Computed values

With DFT (LDA), we obtain for an indium atom occupying a germanium lattice site (site 2 of 2) in a sheet of GeAsSe (1 in 8) a work function of 5.7 eV.

With DFT (LDA), we obtain for Sc substituting for Mo in WMoS2Se2 (space group P-6m2) (1 in 4) (remark: doubtful: it includes the strain energy of another functional's geometry) a substitution energy of 0.2 eV.

With DFT-PBEsol, we obtain for a neutral vacancy on the molybdenum sublattice in Mo2TaTiSi8 (space group C222) (24-atom cell) a density of states within about 0.4 eV of the Fermi level of 0.334 states/eV per atom.

Calculations on beta-Ag2Se(001) (15.4 Å film) with DFT-PBE yield a work function of 5.0 eV.

With DFT-PBEsol, we obtain for the (11-20) surface of CdHgZnSe3 (space group P3m1) (8.6 Å film) (remark: doubtful: it includes the strain energy of another functional's geometry) a surface energy of 0.3 J/m².

Calculations on CuCaP(11-20) (space group P63/mmc) (4.0 Å film) with rev-vdW-DF2 yield an ionization potential of 4.1 eV.

With HSEsol, we obtain for a (001) thin film of TiLiO2 (about 8 Å thick, with In for the outermost Ti) (remark: doubtful: this k-mesh is coarse for a metal) a work function of 3.8 eV.

Calculations on a neutral Al vacancy (next to 6 Al and 6 Cu) in AlCu (space group P-1) (30-atom cell) with DFT-PBEsol yield a density of states within about 0.4 eV of the Fermi level of 0.236 states/eV per atom.

Calculations on NbTi2Hf2C5 (space group Imm2) with DFT-PBEsol yield a volume of 11 Å³ per atom.

With DFT-PBE, we obtain for CuTa(10-10) (space group R-3m) (4.0 Å film) a work function of 4.2 eV.

With PBE+D3, we obtain for ordered Mg0.2Cd0.2Zn0.6Se(11-20) (space group R3m) (4.1 Å film) an electron affinity of 3.2 eV.

With PBE+D3(BJ), we obtain for VSnS3Se (space group Cm) a lattice constant a of 12.74 Å, a lattice constant b of 3.461 Å, a lattice constant c of 6.374 Å, a density of 4.631 g/cm³, a mean distance to the nearest neighbour of 2.424 Å and a β of the conventional cell of 118.4 °.

With DFT-PBEsol, we obtain for a neutral N vacancy (site 3 of 4) in TaMoN2 (space group P3m1) (32-atom cell) a density of states within about 0.4 eV of the Fermi level of 0.338 states/eV per atom.

Calculations on a neutral W-on-Hf antisite (6-fold site) in HfWN2 (space group P3) (36-atom cell, from the pure elements) with DFT-PBE yield a defect formation energy of 4.4 eV.

Calculations on ordered Si0.5Ge0.5 (space group P-6m2) with DFT-PBE yield a lattice constant a of 3.954 Å and a lattice constant c of 6.521 Å.

With DFT-PBEsol, we obtain for ordered In0.4Ga0.6N (space group C2) an energy of formation of -0.3 eV per atom.

Calculations on InAlP2 (space group P-4m2) with DFT (r2SCAN) yield a lattice constant a of 4.016 Å, a lattice constant c of 11.38 Å, a density of 3.685 g/cm³, a mean distance to the nearest neighbour of 2.441 Å and a shortest distance between two atoms of 2.388 Å.

Calculations on ordered Mg0.2Hg0.8Te (space group I-4m2) with DFT-PBEsol yield a lattice constant a of 4.620 Å, a lattice constant c of 32.22 Å, a density of 7.074 g/cm³, a mean distance to the nearest neighbour of 2.812 Å and a shortest distance between two atoms of 2.789 Å.

In the lab, Fe (δ, Im-3m) shows a mean surface energy of 2.08 J/m² (at the melting point). Calculations on alpha-Fe(001) (5.7 Å film) with EAM (force field) yield a surface energy of 1.8 J/m².

With DFT-PBE, we obtain for ordered Mg0.25Cd0.25Zn0.5O (space group Amm2) a shear modulus (Hill average) of 29.18 GPa and a Young's modulus (Hill average) of 80.05 GPa.

With GFN1-xTB (tight binding), we obtain for ordered Ge4.5Si12.5P (space group Cm) (middle pair) an interaction energy of the pair (negative for attraction) of 0.556 eV.

Calculations on a two-dimensional (2D) nanosheet of BiSnSbTe4 (space group R-3m) (2 layers) with rVV10 yield a cleavage energy of 0.4 J/m².

Calculations on a molybdenum atom occupying a titanium lattice site in TaTiSi4 (space group F222) (1 in 6) with vdW-DF-cx yield a density of states within about 0.4 eV of the Fermi level of 0.317 states/eV per atom.

With DFT (LDA), we obtain for hexagonal VSi2(0001) (12.6 Å film) a net moment of 0.1 μB per atom.